Ag1 Al1(11-20) slab (space group R-3m), film thickness 7.4 Å / PBEsol (remark: doubtful: it includes the strain energy of another functional's geometry) / surface energy: 1.03 J/m²
As2 Ba1 Cu1 Ni1(100) slab (space group I-4m2), film thickness 6.3 Å / PBE / surface energy: 0.74 J/m²
LiAgF2 (space group I-42d), (110) surface, 5.5 Å film / PET-OMat-S (machine-learned potential) / surface energy: 0.31 J/m²
ZrNi4As2 (space group P42/mnm), (001) surface, 5.6 Å film / r2SCAN (remark: doubtful: it includes the strain energy of another functional's geometry) / surface energy: 1.78 J/m²
Mn (space group Fm-3m), (001) surface, 14.0 Å film / LDA (remark: doubtful: it includes the strain energy of another functional's geometry) / surface energy: 3.88 J/m²
hexagonal tungsten disilicide(11-20) slab (space group P6_422), film thickness 10.0 Å / LDA (remark: doubtful: it includes the strain energy of another functional's geometry) / surface energy: 2.39 J/m²
Ge1 O6 Ti2(001) slab (space group C2), film thickness 5.9 Å / PET-MAD-S 1.6 (machine-learned potential) / surface energy: 1.77 J/m²
omega-phase zirconium(0001) slab, film thickness 11.5 Å / PET-MAD-S 1.6 (machine-learned potential) / surface energy: 2.29 J/m² [expt.: Zr (α (hcp), P63/mmc): mean surface energy = 1.9 J/m²]
bismuth-I(0001) slab, film thickness 3.8 Å / PBEsol (remark: doubtful: it includes the strain energy of another functional's geometry) / surface energy: 0.24 J/m² [expt.: Bi (phase not stated): mean surface energy = 0.521 J/m² (512 K, in vacuum or argon)]
Co2 Pd1(110) slab (space group I4/mmm), film thickness 9.4 Å / MACE-MPA-0 (machine-learned potential) / surface energy: 1.85 J/m²
L12 Mg3Sn(111) slab, film thickness 5.1 Å / WC (remark: doubtful: it includes the strain energy of another functional's geometry) / surface energy: 0.66 J/m²
rhombohedral cadmium metastannate(0001) slab, film thickness 10.0 Å / vdW-DF2 (remark: doubtful: it includes the strain energy of another functional's geometry) / surface energy: 0.85 J/m²
Mo1 W4(010) slab (space group Fmmm), film thickness 6.7 Å / PET-OMAD-S (machine-learned potential) / surface energy: 3.44 J/m²
Co3 Mn1(111) slab (space group Pm-3m), film thickness 3.9 Å / PET-OMat-S (machine-learned potential) / surface energy: 2.18 J/m²
Se1 Sn2 Te1(11-20) slab (space group R-3m), film thickness 8.7 Å / revPBE (remark: doubtful: it includes the strain energy of another functional's geometry) / surface energy: 0.10 J/m²
NaCoF4 (space group Cmmm), (010) surface, 10.7 Å film / PET-OMat-S (machine-learned potential) / surface energy: 0.17 J/m²
Hf1 N2 Zr1(110) slab (space group P4/mmm), film thickness 6.8 Å / PBEsol / surface energy: 1.64 J/m²
LiHg3 (space group P63/mmc), (0001) surface, 4.8 Å film / PBEsol / surface energy: 0.50 J/m²
Ag2 Cu1 Sn1(010) slab (space group P2_1/m), film thickness 9.1 Å / PBEsol / surface energy: 0.81 J/m²
C2 Ge1 Si3(110) slab (space group C222_1), film thickness 4.6 Å / LDA (remark: doubtful: it includes the strain energy of another functional's geometry) / surface energy: 1.40 J/m²
β-HgS (space group F-43m), (110) surface, 10.4 Å film / PBEsol / surface energy: 0.25 J/m²
C1 N1 Nb2(10-10) slab (space group P-3m1), film thickness 10.4 Å / PBE (remark: doubtful: it includes the strain energy of another functional's geometry) / surface energy: 2.22 J/m²
Hf1 N4 Ti3(110) slab (space group P4/mmm), film thickness 4.3 Å / PBE / surface energy: 1.32 J/m²
Au5 Mn2(100) slab (space group C2/m), film thickness 9.0 Å / LDA (remark: doubtful: it includes the strain energy of another functional's geometry) / surface energy: 1.98 J/m²